Computed values

[r2SCAN meta-GGA] rhombohedral Sr2AuO2Cl (R-3m): lowest optical phonon at the zone centre (negative if imaginary) = 54.37 cm⁻¹, mean electronic relative permittivity = 3.535, long-wavelength refractive index (mean over directions) = 1.880, birefringence (extraordinary less ordinary index) = -0.028